First-principles data

With PBEsol, we obtain for Li$_{3}$PtTl [#160] a theoretical density of 8.74 g/cm3 and a DOS(E$_{F}$) of 0.31 per eV per atom.